Crystal & System & Theory & Remark & Result \\
\hline
C on Si's site with added H near the interface of nitrided SiO2 on 4H-SiC(11-20) & distance 2.3 Å from interface 1 into 4H-SiC & HSE06 & one site in one model; the passivant doesn't stay bonded at the defect; this method missed its lab check & isotropic C$\bar{1}$3 HFC of the atom with the most spin, q = 0 112.5 MHz \\
C on Ga's site with added H near the interface of SiO2 on the polar faces of GaN & 3.7 Å into the GaN from interface 1, the Ga face, (0001), of GaN against SiO2 & HSE06 & one site in one model; the passivant doesn't stay bonded at the defect; this method missed its lab check & isotropic C$\bar{1}$3 HFC of the atom with the most spin, q = +1 209.9 MHz \\